Calculated properties

amorphous oxide with a metal composition of In:Ga:Zn = 4:1:1, Zn atom (neighbours O at 1.97, 2.09, 2.12 and 2.21 Å; H at 1.64 Å; nearest metal In at 2.79 Å; 1.64 Å from the defect) at interstitial H (charge -1; as H on metal; nearest metals Zn at 1.6 Å, In at 1.9 Å, Ga at 2.8 Å, In at 2.9 Å and Ga at 3.0 Å)
functional: LAK ΔSCF on r2SCAN geometries
remark: not checked against measurements; a learned potential made the glass; usually not the lowest form at this charge; includes a lasting rearrangement of the glass; without the cell's charged background, about 0.2 eV higher per unit of positive charge
core-level Zn 2p binding-energy shift (relative to its element's mean in the defect-free film): 0.24 eV

4H-silicon carbide in #186, scandium–titanium complex (Sc_{Si}–Ti_{Si}), 4H polytype, charge -1, on the Si site with 4 C at 1.88 to 1.89 Å, atom: C with 2 Si at 1.81 to 1.82 Å, 1 Ti at 1.92 Å and 1 Sc at 2.10 Å, 1.9 Å from the defect
functional: HSE06 ΔSCF on r2SCAN geometries
remark: such values missed their lab check
core-level C 1s binding-energy shift (relative to the same site in the perfect crystal): -1.60 eV
core-level C 1s binding-energy shift (relative to the mean over C's sites in the perfect crystal): -1.62 eV

diffusion of the pair of substitutional P and a vacancy on Si sites along the (131) twin boundary in C54 TiSi2, a < b < c
functional: RPBE
remark: not checked against measurements
segregation energy from the same defect in bulk TiSi2 (negative if bound): -1.25 eV

a-InGaZnO4 (low density, 5.24 g/cc), Zn atom (neighbours O at 1.91, 1.95 and 2.13 Å; H at 1.68 Å; nearest metal Zn at 2.85 Å; 1.68 Å from the defect) at an O vacancy holding one H (charge 0; as H on metal; the missing O was bonded to 1 In and 2 Zn; nearest metals Zn at 1.6 Å, Zn at 2.0 Å, In at 2.1 Å, Zn at 3.8 Å and In at 4.0 Å)
functional: r²SCAN
remark: not checked against measurements; a learned potential made the glass; it may ionize in a larger cell; the isotropic part lacks core polarization; this form is never the stable one in HSE06
isotropic ⁶⁷Zn hyperfine coupling: 83.4 MHz
principal ⁶⁷Zn hyperfine value (smallest in size): 79.2 MHz
principal ⁶⁷Zn hyperfine value (middle in size): 80.2 MHz
principal ⁶⁷Zn hyperfine value (largest in size): 90.8 MHz

free-standing (100) slab of nonpolar orthorhombic (Pbcn) ZrO2 with 6 cation layers, top and bottom surfaces each with 1 HF added per 29 Å², Miller indices of the 5.0 × 5.6 × 5.2 Å cell
functional: r2SCAN+rVV10
remark: not checked against measurements; the Pbcn crystal isn't quite a minimum; sensitive to the arrangement of H; the k-mesh can miss a band edge
electron affinity (from the bulk band edge, mean of both faces): 3.38 eV

Zn2SnO4 (P4122) with Si on 3.12% of the Zn sites (7.7×10²⁰ cm⁻³), periodic array of neutral dopants, site beside 4 O, at the undoped r2SCAN lattice, site symmetry 2, no spin-orbit coupling
functional: r²SCAN
remark: not checked against measurements; another form is close in energy, and other methods may prefer it
Fermi level above the conduction band edge (undoped host with as many electrons in jellium): 1.388 eV

Al6Re in Cmcm, 0.2 at.% excess Re
functional: r2SCAN + dilute-defect thermodynamics
remark: this method missed its lab check on diffusion in compounds; a lower path may exist
effective activation energy at 300 °C of diffusion by the Re interstitial, formation plus migration (along c): 2.73 eV

alpha-alumina, substitutional chromium on the aluminum site (Cr_{Al}), charge -1, spin 2, about C1 symmetry, nucleus: Cr with 6 O at 1.97 to 2.20 Å, part of the defect and with the most spin
functional: r2SCAN on HSE06 geometries
remark: not checked against measurements
quadrupole coupling eQVzz/h of ⁵³Cr: -37.9 MHz

wurtzite AlN in P63mc, Ga on Al's site next to Li on Al's site, charge 0, spin 1, about Cs symmetry, nucleus: N with 3 Al at 1.89 to 1.92 Å and 1 Li at 2.21 Å, with the most spin
functional: HSE
isotropic ¹⁴N hyperfine coupling a: 10.1 MHz
axial ¹⁴N hyperfine coupling b (A∥ = a + 2b): 17.5 MHz
quadrupole coupling eQVzz/h of ¹⁴N: 5.57 MHz
field-gradient asymmetry η: 0.02
net spin on the atom (in its Voronoi cell): 0.752 electrons
net s spin on the atom (in its PAW sphere): 0.017 electrons

isolated (0001)-oriented La2O3 film with 6 cation layers, taken from the hexagonal P-3m1 structure, indexed on a 3.9 × 3.9 × 6.1 Å cell, 2×2 supercell, clean, 1 Y substituting for La per 53 Å² cell in the outermost cation layer
functional: one-shot HSE06 on r2SCAN+rVV10 orbitals and geometries
remark: not checked against measurements
solution energy (taking up bixbyite Y2O3 and giving off hexagonal La2O3): 0.738 eV per Y

Si2N2O (disilicon dinitride oxide), oxygen recoil atom, sinoite phase, lattice parameters c < b < a, knock-on atom bound to 2 Si, supercell of 200 atoms at 0 K, launched with 22.6 eV in the [-0.39 1 -0.21] direction, 48° from head-on toward a bonded neighbour, N atom 2.6 Å ahead and 0.6 Å off the launch line, single run
functional: r²SCAN
remark: not checked against measurements
potential energy over the perfect crystal's (at the trajectory's highest frame): 18.28 eV

Ge self-diffusion along the Σ9 (221)[1-10] symmetric tilt grain boundary in diamond-cubic Ge, charge 0
functional: DD-PBE0
remark: not checked against measurements; its electronic state is unsure
formation energy of the Ge vacancy: 2.62 eV
formation energy of the Ge self-interstitial: 2.39 eV